Computed values

Formula	Case	Functional	Remark	ΔE_B(Ga 1s, initial state) with respect to the pristine-film Ga average [eV]	Initial-state ΔBE(Ga 1s) vs. the same atom without the defect [eV]
a-InGaZnO4 cooled at a rate of 270 × 10¹² K/s	Ga atom (neighbours O at 1.88, 1.88, 1.98 and 1.99 Å; H at 1.80 Å; nearest metal In at 2.99 Å; 1.8 Å from the defect) at an O vacancy holding one H (charge +1; as H on metal; the missing O was bonded to 1 In, 1 Ga and 1 Zn; nearest metals Ga at 2.0 Å, In at 2.1 Å, Zn at 2.7 Å, In at 3.1 Å and Ga at 3.4 Å)	r2SCAN	not checked against measurements; a learned potential made the glass; without the cell's charged background, about 0.2 eV higher per unit of positive charge; with the core hole its sign may differ	0.25	0.42